Crystal	Space group	System	Functional	Result
TiSi2C3	I-4m2	-0.75% uniaxial strain along [001]	r2SCAN meta-GGA	E_strained − E_unstrained 0.534 meV/atom; uniaxial tensile stress (negative in compression) -1.943 GPa
GeSn2S6	R-3	-	rVV10	ΔHf -0.42 eV per atom
PbAl2SnO6	Amm2	-	r2SCAN meta-GGA	ΔHf -2.25 eV per atom
VTiCN	R-3m	-	HSE06 hybrid DFT	computed band gap Eg 0.00 eV